| Formula | System | Method | Mn–S distance [Å] |
|---|---|---|---|
| gaseous MnS | name: manganese monosulfide | ωB97X-D3(BJ) | 2.042 |